At the HSE06 level, molybdenum boride (Mo<sub>3</sub>B<sub>4</sub>) (space group Immm) shows a DOS near E<sub>F</sub> (about ±0.2 eV) of 0.352 states/eV per atom, a polycrystalline shear modulus in the Voigt-Reuss-Hill approximation of 204.4 GPa, an E<sub>Hill</sub> of 509.9 GPa, a Poisson's ratio (Hill) of 0.247, a v<sub>L</sub> (polycrystal) of 8.567 km/s and a polycrystalline transverse sound velocity of 4.963 km/s. According to HSE06+D3, CSe<sub>2</sub> (space group Pbcn) (at 3 gigapascals) has a volume per atom of 24 Å³/atom.